First-principles data

With HISS, we obtain for Si on Ga's site with added H near the interface of Al2O3 on cation-terminated In0.5Ga0.5As(001) (3.7 Å into the In0.5Ga0.5As from interface 1, the upper cation-terminated (001) face of In0.5Ga0.5As against Al2O3) (remark: one site in one model; a metastable level in HSE06; the same calculation in HSE06 missed its lab check) a +1/0 trap level above the In₀.₅Ga₀.₅As valence band edge of 0.13 eV.